First-principles data

- a Ga dangling bond (backed by three N) near the interface of SiO2 on the polar faces of Al0.25Ga0.75N, 0.6 Å into the Al0.25Ga0.75N from interface 1, the metal face, (0001), of Al0.25Ga0.75N against SiO2, total charge 0, reaction: among the atoms of Ga-H + H′2, a step that breaks Ga-H and H-H and forms Ga-O and H-H: DFT-r2SCAN (remark: one path at one site in one model; the H2 is bound to the site; the products have a lower arrangement; not checked against measurements) energy of the reaction end point, taking the isolated charge-neutral passivated site plus H2(g) as zero 0.23 eV
- •O≡Hf3 center near the interface of a-HfO2 with single-layer WS2, 1.8 Å into the amorphous HfO2 from interface 1, total charge 0, reaction: O-H + H′2 → O-H′ + HH′: HSE06+D3(BJ) (remark: one path at one site in one model; an end point may not be fully relaxed; not checked against measurements) energy of the reaction end point, taking the isolated charge-neutral passivated site plus H2(g) as zero -0.07 eV
- a Ga dangling bond (backed by three N) near the interface of SiO2 on the polar faces of GaN, 0.7 Å into the GaN from interface 1, the Ga face, (0001), of GaN against SiO2, total charge 0, reaction: among the atoms of Ga-H + H′2, a step that breaks Ga-O, Ga-H and H-H and forms Ga-H and H-H: DFT-r2SCAN (remark: one path at one site in one model; the products have a lower arrangement; not checked against measurements) energy of the reaction end point, taking the isolated charge-neutral passivated site plus H2(g) as zero 0.59 eV